Simulation summary

compound & space group & system & method & result & measured \\
\hline
Zr2TiPtSi4 & Pm & +1% biaxial strain in the (001) plane & r2SCAN meta-GGA & lattice constant a 5.067 Å; lattice constant b 3.774 Å; lattice constant c 7.130 Å; density 6.577 g/cm³; mean distance to the nearest neighbour 2.514 Å; longest distance from Pt to its first shell of neighbours 2.645 Å & - \\
SbTaS4 & Cm & at 4.5 GPa & PBE+D3(BJ) & lattice constant a 11.35 Å; lattice constant b 3.368 Å; lattice constant c 6.223 Å; density 6.146 g/cm³; mean distance to the nearest neighbour 2.466 Å; shortest distance from Ta to its first shell of neighbours 2.403 Å & - \\
Mo3Ru3Al5 intermetallic & Cm, no. 8 & - & DFT (PBEsol) & lattice constant a 8.799 Å; lattice constant b 3.864 Å; lattice constant c 9.750 Å; density 7.557 g/cm³; mean distance to the nearest neighbour 2.590 Å; β of the conventional cell 105.8 ° & - \\
strontium manganese copper oxide (Sr2Mn2CuO5) & C2/m, no. 12 & - & PBE+U & lattice constant a 5.410 Å; lattice constant b 18.97 Å; lattice constant c 3.440 Å; β of the conventional cell 129.0 ° & - \\
hafnium zirconium titanium nitride (HfZr2Ti2N5) & I4/mmm, no. 139 & -2.4% isotropic strain within the (110) plane & DFT (PBE) & lattice constant a 3.138 Å; lattice constant c 21.86 Å; density 8.129 g/cm³; mean distance to the nearest neighbour 2.151 Å; shortest distance from Ti to its first shell of neighbours 2.143 Å; longest distance from Ti to its first shell of neighbours 2.259 Å & - \\
Pb2ZrTiO6 & Amm2 & - & DFT (PBEsol) & lattice constant a 4.021 Å; lattice constant b 8.008 Å; lattice constant c 8.367 Å; density 8.006 g/cm³; mean distance to the nearest neighbour 2.039 Å & - \\
1T-TiS2 & - & - & r²SCAN+rVV10 & lattice constant a 3.412 Å; lattice constant c 5.726 Å; density 3.221 g/cm³; mean distance to the nearest neighbour 2.420 Å; shortest distance from S to its first shell of neighbours 2.420 Å; longest distance from S to its first shell of neighbours 2.420 Å & a = 3.407, c = 5.701 Å (hexagonal), density 3.22 g/cm³ (hexagonal) \\
SrRuO3 & I4/mcm & -1.2% uniaxial strain along [110] & DFT-LDA & lattice constant a 5.422 Å; lattice constant c 7.836 Å; density 6.825 g/cm³; mean distance to the nearest neighbour 2.059 Å; shortest distance from O to its first shell of neighbours 1.942 Å; longest distance from O to its first shell of neighbours 1.965 Å & unstrained SrRuO3 (orthorhombic, Pnma): density 6.484 g/cm³ \\